PBE gives Sc6InN7 (Immm) (-4.5% uniaxial strain along [010]) a longest In–X distance (X = first-shell neighbor) of 2.387 angstrom and an average strain perpendicular to the loading direction of 1.226 %. MACE-MPA-0+D3(BJ) (machine-learned potential) predicts that MgZn2O3 (P3m1, no. 156) (P3m1 order with 17% unlike pairs) has a formation energy per atom of -2.00 eV/atom. optB88-vdW gives HfPtSe3Te (P3m1) (-2% biaxial strain in the (0001) plane) an energy difference ΔE with respect to the unstrained lattice of 8.971 meV atom⁻¹ and an average in-plane normal stress (+ tensile, − compressive) of -2.750 GPa. r²SCAN gives Cs2RbTaSe8 (I-42m, no. 121) an elastic constant C13 of 6.58 GPa, an elastic constant C33 of 27.67 GPa and an elastic constant C44 of 4.79 GPa. PBE+D3(BJ) gives ZrSnS4 (P-3m1) a cell volume per atom of 22.2 Å³ per atom. EAM (force field) gives Fe3Co8Pd (P2/m, no. 10) (+2% biaxial strain in the (010) plane) a cell volume per atom of 11.7 Å³ per atom. revPBE gives BaZrAu4Al4 (P4mm, no. 99) (remark: doubtful: it includes the strain energy of another functional's geometry) a formation energy per atom of -0.50 eV/atom. MACE-MPA-0 (machine-learned potential) predicts that Ca2TaSnO6 (P4/mmm, no. 123) has a formation energy per atom of -2.58 eV/atom.